Computed values

Within DFT (r2SCAN), ZnPd4La2Ge3 (No. 115) is found to have an unscreened free-electron (Drude) plasma energy of 3.96 eV, a lowest bare plasma energy over all polarisations of 3.21 eV, a lowest volume plasmon energy Ep of 12.83 eV, a −ε1/ε2 at 633 nm of 0.21, a percentage of solar radiation absorbed by an opaque slab of 41 % and a daylight transmission at 10 nm thickness of 35 %.